compound, symmetry, system, method, remark, result
rocksalt MgO/BeO (001) superlattice, -, "4 and 2 cation planes in turn, stress-free, space group Pmn21", GGA-PBEsol, not checked against measurements; the rock-salt cell is probably only metastable, "frequency of the lowest optical mode at Γ in the 24-atom cell without LO-TO splitting 171 1/cm; Gamma-point frequency of the top optical branch (24-atom cell, nonanalytic term omitted) 937 1/cm"
Al-doped tetragonal (P42/nmc) ZrO₂ with Al on 6.25% of cation sites and compensating vacancies on 1.56% of O sites, -, "in-plane lattice fixed to the polar phase's (001) plane at 0% biaxial strain, most stable orientation of this phase, one Zr₃₀Al₂O₆₃ special quasirandom structure", HSE06 on r2SCAN+rVV10 geometries, not checked against measurements, calculated band gap (counting any defect levels) 5.36 eV
NbS, "P6̄m2, #187", at the r2SCAN equilibrium geometry, PBEsol + Boltzmann transport with a constant mean free path, not checked against measurements, "transverse ordinary magnetoresistance Δρ/ρ0 (three-axis mean, B × mean free path = 100 T·nm) 0.40 %; transverse ordinary magnetoresistance Δρ/ρ0 (three-axis mean, B × mean free path = 1000 T·nm) 18 %; orbital Δρ∥/ρ0 averaged over three axes at Bℓ = 100 T·nm 0.21 %; orbital Δρ∥/ρ0 averaged over three axes at Bℓ = 1000 T·nm 11 %"
H-terminated Si(001)-(2×1) under +1.5% biaxial strain, -, "neutral Ge atom on Si's site, lateral cell area of 2.44 nm²", rev-vdW-DF2//r2SCAN+rVV10, r2SCAN+rVV10 missed its lab check, "sixth-layer segregation energy, referenced to the ninth layer, negative if favourable 0.00 eV"
amorphous InGaZnO₄ cooled from the melt at 3 K/ps, -, "O atom (bonded to 2 In and 1 Ga; 3.02 Å from the defect) at an O vacancy holding one H (charge +1; as H on metal; the missing O was bonded to 1 Ga and 3 Zn; nearest metals Ga at 1.8 Å, Zn at 1.9 Å, Zn at 2.9 Å, Zn at 3.1 Å and Ga at 3.3 Å)", r²SCAN, such values missed their lab check; a learned potential made the glass; includes a lasting rearrangement of the glass, ¹⁷O quadrupole coupling C_Q (eQV_zz/h) 4.34 MHz; asymmetry parameter of the nuclear quadrupole interaction 0.44
IrH(CO)₄(g) + 9/2 O₃(g) → Ir(s) + 4 CO₂(g) + 9/2 O₂(g) + 1/2 H₂O(g), -, -, CCSD(T) with measured sublimation enthalpies, -, ΔHr at 298 K -17.92 eV
one Ti atom on defect-free freestanding single-layer 1H-WS₂, -, -, r2SCAN+rVV10, this method missed its lab check; a lower state that displaces an atom of the sheet isn't counted, "Eb at the lowest-energy site, relative to the free atom (positive = bound) 1.87 eV; ΔE at the most stable site vs. bulk Ti 3.00 eV"
otherwise H-terminated Ge(110), -, "gain peak (mostly the symmetric Ge-H stretch of GeH3 bonded to Ge) in the infrared difference spectrum (after less before, reacting groups only, field normal to the surface, 20 cm-1 line width) of the step GeH4(g) → GeH3* + H* (at two bonded surface atoms (bare Ge and bare Ge)), A_cell = 1.4 nm²", r2SCAN+rVV10, the product may have lower forms, harmonic frequency 2112 1/cm
In-Zn-O in the amorphous phase (In:Zn at. ratio 1:3), -, "Zn atom (bonded to 4 O; 2.46 Å from the defect) at interstitial H (charge -1; as H on metal; nearest metals Zn at 1.6 Å, Zn at 1.8 Å, Zn at 1.8 Å, Zn at 2.5 Å and Zn at 3.3 Å)", r²SCAN, "not checked against measurements; a learned potential made the glass; usually not the lowest form at this charge; without the cell's charged background, about 0.2 eV higher per unit of positive charge; with the core hole its sign may differ", "Zn 1s binding energy shift in the initial-state approximation, relative to the Zn mean in the pristine film -0.22 eV; initial-state ΔBE(Zn 1s) vs. the same atom without the defect 0.02 eV"
NH₂-terminated AlN(0001) with NH₃ replacing NH₂ on one in four of the top Al atoms, -, "surface N atom (bonded to 2 H, and to Si of the adsorbate; donating an H bond to N; 3.0 Å above the adsorbate-free surface's top heavy atom) beside reacted SiCl4 (split into Cl3H2NSi (with NH2 from the slab, with no bond to the surface) and Cl (on Al)), at a coverage of 1.00/nm²", PBEsol ΔSCF on r2SCAN+rVV10 geometries, "its lab check passed, but had no case like this; the slab has an unscreened polarization field; the slab's own field lowers the top's lines by roughly 0.55 eV against the substrate's; other products may be lower", BE(N 1s) relative to E_vac of the surface prior to adsorption (single-line experimental calibration) 403.01 eV; N 1s binding energy shift relative to the substrate peak 2.17 eV
diamond cubic Si, -, "point defect Geᵢ, in the lowest-lying minimum on its diffusion path", GGA-PBEsol, a rival form or path lies close; the same calculation in r2SCAN missed its lab check, V_rel (q = 0) 13.3 Å³
the (-211) twin boundary in monoclinic ZrO2, -, -, GGA-PBEsol, "from thin grains and few k-points, so it can be tenths of an eV off; the two grains' band edges are offset, which narrows the gap; a lower structure may exist", highest occupied state energy referenced to the bulk valence-band maximum 0.01 eV; lowest empty level relative to the bulk CBM 0.14 eV
bare NiAl(110) surface, -, surface Al atom (bonded to 6 Ni and 4 Al; level with the surface's top heavy atom; one of 8 alike), r2SCAN+rVV10, -, shortest Al-Ni bond distance 2.48 Å; longest Al-Ni bond distance 2.56 Å; shortest Al–Al bond length 2.86 Å; longest Al-Al bond distance 2.91 Å
CH₃CH₂CH₂CH(a) → CH₃CH₂CH₂C(a) + H(a) on RhAl(110)-Al/Rh, -, -, rev-vdW-DF2, this method missed its lab check, reaction barrier measured from the adsorbed reactant 0.58 eV
bare TaC(100) surface, -, "etch step HCl(g) → Cl (on 1 Ta) + H (on 1 C) (HCl breaking its H-Cl bond), A = 1.29 nm² per surface cell", r2SCAN+rVV10, not checked against measurements; no saddle was found, ETS − EIS 0.00 eV
gaseous TaH2⁻, -, "triplet, anion of: tantalum dihydride", ωB97X-D3(BJ), a ground state's spin is unsure, zero-point vibrational energy 0.220 eV
bare Mo(110) slab, -, "O atom (bonded to Ru) of intact adsorbed RuO4, at a coverage of 0.89/nm²", PBEsol ΔSCF on r2SCAN+rVV10 geometries, "its lab check passed, but had no case like this; partly dissociated, with a bond stretched by over 18%; at best metastable, as a reacted form is lower; a charge-transfer final state, so the main line may lie higher", binding energy Eb of the oxygen 1s level with respect to the Fermi energy after calibration to one experimental line 530.17 eV
La₆Pd₁₃Zn₄, "Im3̄m, #229", at the r2SCAN equilibrium geometry, r2SCAN + Boltzmann transport with a constant mean free path, not checked against measurements, "transverse ordinary magnetoresistance Δρ/ρ0 (three-axis mean, B × mean free path = 100 T·nm) 2.2 %; transverse ordinary magnetoresistance Δρ/ρ0 (three-axis mean, B × mean free path = 1000 T·nm) 56 %; orbital Δρ∥/ρ0 averaged over three axes at Bℓ = 100 T·nm 2.3 %; orbital Δρ∥/ρ0 averaged over three axes at Bℓ = 1000 T·nm 40 %"
amorphous SiO₂ with 4.1 OH/nm², -, "reaction O-H* + BuCN → O-(BuCN·H)* (BuCN = pentanenitrile), slab cell with a surface area of 1.45 nm²", rev-vdW-DF2//r2SCAN+rVV10, not checked against measurements; one patch of a glass that a learned potential made; the slab has a lower form, "ΔE, separated reactants → adsorbed products -0.38 eV"
bare Ru(0001), -, "O atom (in C4CrO4; bonded to C; one of 2 alike) of reacted Cr(CO)6 (split into C4CrO4 (on Ru) and 2 × CO (on Ru)), coverage 0.99 per nm²", r2SCAN ΔSCF on r2SCAN+rVV10 geometries, "its lab check passed, but had no case like this; other products may be lower; a charge-transfer final state, so the main line may lie higher", binding energy Eb of the oxygen 1s level with respect to the Fermi energy after calibration to one experimental line 531.78 eV
hydrogenated amorphous silicon carbonitride (SiCN:H) with 21% H (modelled as Si46N32C26H28), -, "reaction Si-N + NH3 → Si-NH2 + H-N of one molecule with one Si-N bond, at one 1.79 Å bond picked for a low transition state and for a low product, with the attacked Si bonded to 1 H and 3 N, and the leaving N to 3 Si at angles of 89° and 120° to the bond", rev-vdW-DF2 on r2SCAN+rVV10 geometries, not checked against measurements; the glass is a bond-switching model; this glass's gap and easiest reactions may be those of defects, E(pre-reaction complex) − E(empty glass) − E(free molecule) 0.24 eV
amorphous Al₂O₃ with 7.2 OH/nm², -, "reaction O-[C4H12NSi]* + WCl5 → O-WCl4* + [C4H12NSi]Cl at a full inhibitor layer of bis(dimethylamino)dimethylsilane (bound by SiMe2(NMe2)2 + H* → SiC4H12N* + C2H7N; 1.8 per nm²), 10 Pa gas pressure, 1.11 nm² cell", transition-state theory on rev-vdW-DF2//r2SCAN+rVV10, "not checked against measurements; from a constrained structure, not a true saddle; one patch of a glass that a learned potential made; the slab has a lower form; the true top may be higher; with estimated vibrations", "log10(net TOF / s⁻¹) at 250 °C, without competing reactions 0.6; log10(net TOF / s⁻¹) at 400 °C, without competing reactions 0.2; log10(net TOF / s⁻¹) at 550 °C, without competing reactions 0.0"
TiO₂ in the rutile structure with Al on 2 of the Ti sites and 1 O site left vacant in 16 formula units, -, "lowest arrangement found, (001) film at -2% biaxial strain, space group Fmm2, the ideal rutile cell's axes a ≤ b", DFT-LDA, "the same calculation in r2SCAN+rVV10 missed its lab check; the rutile cell can't hold a distortion that may lower it; functionals disagree on whether it's polar; the cell is polar, so this may be a frozen ferroelectric's response; r2SCAN+rVV10 missed a lab check of how strain shifts anatase's soft mode; undoped rutile TiO2 comes out much too soft", soft TO mode frequency for E ∥ a 90 1/cm; soft-mode frequency ωs in the b direction 90 1/cm; soft TO mode frequency for E ∥ c 63 1/cm; proportion of the ionic dielectric response along a arising from the soft phonon 0.24; ratio of the soft-mode dielectric strength to the ionic permittivity along b 0.24; relative contribution of the soft mode to the lattice dielectric constant along c 0.14
"In-substituted 4H-SiC (P63mc, 2.78% of C atoms replaced, dopant density 1.3×10²¹ cm⁻³)", -, "periodically repeated neutral dopants, h site coordinated by 4 Si, r2SCAN lattice constants of the pristine host, site symmetry 3m, no SOC", TASK on r2SCAN geometries, "not checked against measurements; another form is close in energy, and other methods may prefer it", "energy of the lowest majority-spin VBM-derived level relative to the undoped VBM -0.188 eV; spectral wt. (lowest VB-edge sublevel, maj. spin) 80 %; shift of the second-lowest majority-spin VBM-derived level upon doping 2.033 eV; majority-spin spectral weight of the second-lowest VBM sublevel 11 %"